{"formula": "K2WCl4F2", "sg": "C2/m", "xc": "r²SCAN+U+rVV10", "size of the spin moment per tungsten atom with spin-orbit interaction included [μB]": 0.85}
{"formula": "monoclinic Ag2NpO4", "sg": "C2/m, monoclinic", "xc": "r²SCAN+U", "size of the spin moment per neptunium atom with spin-orbit interaction included [μB]": 0.87}
{"formula": "monoclinic InUS4", "sg": "P2/m, monoclinic", "xc": "r²SCAN+rVV10", "size of the spin moment per uranium atom with spin-orbit interaction included [μB]": 1.10}
{"formula": "triclinic FePa(PO4)2", "sg": "P-1, triclinic", "xc": "r²SCAN+U", "size of the spin moment per iron atom with spin-orbit interaction included [μB]": 3.51, "size of the spin moment per protactinium atom with spin-orbit interaction included [μB]": 0.82}
{"formula": "monoclinic K2AgNpCl8", "sg": "P2/m, monoclinic", "xc": "r²SCAN+rVV10", "size of the spin moment per silver atom with spin-orbit interaction included [μB]": 0.36, "size of the spin moment per neptunium atom with spin-orbit interaction included [μB]": 2.65, "total spin magnetic moment with spin-orbit coupling [μB per formula unit]": 1.88}
{"formula": "rhombohedral K3Y3NpS8", "sg": "R-3m, rhombohedral", "xc": "r²SCAN+rVV10", "size of the spin moment per neptunium atom with spin-orbit interaction included [μB]": 2.78}
{"formula": "NaAgPuSe3", "sg": "Cmcm", "xc": "r²SCAN+rVV10", "size of the spin moment per plutonium atom with spin-orbit interaction included [μB]": 4.07}
{"formula": "orthorhombic Mn2UNpO8", "sg": "Cmmm, orthorhombic", "xc": "r²SCAN+U", "size of the spin moment per manganese atom with spin-orbit interaction included [μB]": 4.08, "size of the spin moment per uranium atom with spin-orbit interaction included [μB]": 0.18, "size of the spin moment per neptunium atom with spin-orbit interaction included [μB]": 1.11, "total spin magnetic moment with spin-orbit coupling [μB per formula unit]": 10.91}
{"formula": "monoclinic Tl3PuSb2Te6", "sg": "C2/m, monoclinic", "xc": "r²SCAN+rVV10", "size of the spin moment per plutonium atom with spin-orbit interaction included [μB]": 4.79}
{"formula": "cubic MnAuSb", "sg": "F-43m, cubic", "xc": "DFT (r2SCAN)", "size of the spin moment per manganese atom with spin-orbit interaction included [μB]": 4.35}
{"formula": "tetragonal CrNiIr6", "sg": "P4/mmm, tetragonal", "xc": "DFT (r2SCAN)", "size of the spin moment per chromium atom with spin-orbit interaction included [μB]": 2.24, "size of the spin moment per nickel atom with spin-orbit interaction included [μB]": 0.86, "size of the spin moment per iridium atom with spin-orbit interaction included [μB]": 0.35, "total spin magnetic moment with spin-orbit coupling [μB per formula unit]": 0.66}
{"formula": "monoclinic NiSn2F6", "sg": "C2/c, monoclinic", "xc": "r²SCAN+U", "size of the spin moment per nickel atom with spin-orbit interaction included [μB]": 1.75}